Crystal, Space group, System, Theory, Remark, Result
β-Ga2O3, "C2/m, no. 12", "Te_{O} center, 3-fold Ga-coordinated O site, mean distance 1.91 Å, total magnetic moment 0 μB for q = +2 and 1 μB for q = +1", HISS, one charge is never the lowest (negative U), ΔQ in the one-dimensional configuration coordinate diagram (+2/+1) 5.05 amu^½ Å; largest atomic displacement between the +2 and +1 charge states 0.64 Å
SiO2 on fully relaxed (001) Si0.5Ge0.5, -, mean line of the regular Si atoms inside the amorphous SiO2 in a stack, HSE06 ΔSCF, one small model of the interface; the alloy is an ordered stand-in; the frozen core made Si's shifts 12% too large in test molecules; includes this model's interface dipole, "Si 2p core-electron binding energy shift (ΔCEBE), with the Si0.5Ge0.5 interior average set to zero 4.15 eV"
NbBr2/NbSi2(10-12) (Si-terminated), -, -, RPBE//rev-vdW-DF2, the same calculation in rev-vdW-DF2 missed its lab check; the surface itself rearranges, "E_form (ref. Nb(s), HBr(g), H2(g)) -2.56 eV"
amorphous InGaZnO4 (cooled at 270 K/ps), -, "O atom (bonded to 2 Ga and 1 Zn; 2.63 Å from the defect) at an O vacancy holding one H (charge +1; as H on metal; the missing O was bonded to 1 In and 3 Zn; nearest metals Zn at 1.9 Å, Zn at 2.3 Å, In at 2.6 Å, Zn at 2.9 Å and Ga at 3.2 Å)", DFT-r2SCAN, "not checked against measurements; a learned potential made the glass; includes a lasting rearrangement of the glass; without the cell's charged background, about 0.2 eV higher per unit of positive charge; with the core hole its sign may differ", "initial-state ΔBE(O 1s) vs. the O mean in the defect-free film -0.13 eV; ΔE_B(O 1s, initial state) with respect to the same site in the defect-free cell -0.16 eV"
fragmentation of gas-phase BBr2(SH)⁺ to SH⁺ and neutral BBr2, -, -, ωB97M-V//ωB97X-D3(BJ), not checked against measurements, dissociation energy (T = 0 K) 4.85 eV
oxygen vacancy near the Si4O5N2/Si(001) interface, -, "4.8 Å from interface 2 on the amorphous Si4O5N2 side, bonded to 2 Si atoms, E_F at the valence-band top of Si, relative to molecular O2", DFT-r2SCAN, one site in one model; probably a metastable form; not converged with the cell's size; not checked against measurements, defect formation energy in charge state +2 6.69 eV
otherwise H-covered Si(001)-(2×1) with SB steps (rebonded), -, "reaction AsH3(g) → AsH2* + H* (dissociative adsorption) at two neighbouring rebonded atoms at a step's foot (bare Ge and bare Ge), surface supercell of 4.73 nm²", HSE06-D3(BJ)//r2SCAN+rVV10, not checked against measurements, adsorption energy before reaction (negative if bound) -0.93 eV; reaction energy from separated reactants to product -2.33 eV
wurtzite AlN with Mg on 25% of the cation sites and Ta on 12.5% of the cation sites, -, "(0001) film at -3% biaxial strain, one quasi-random Al30Mg12Ta6N48 cell, single domain", DFT-r2SCAN, not checked against measurements, "e33 1.18 C/m2; e31 -0.69 C/m2; e15 -0.50 C/m2; effective piezoelectric stress coefficient e31,f of a clamped film -1.11 C/m2"